First-principles data

When NbPt (Pmma) is calculated with r2SCAN, the electron-phonon coupling constant λ is 0.510 and the 300 K electron mean free path is 5.649 nm. We ran PBEsol on TiTa₅ (P2/m) and found that its DOS within ~0.4 eV of E_F is 1.418 states/eV per atom. When CaHfGeO₅ (C2/c) is calculated with r2SCAN (remark: doubtful), the m_h* (harmonic average over directions) is 0.893 mₑ. When Cu₂SiS₃ (Imm2) is calculated with LDA, the cell volume per atom is 16.7 Å³/atom.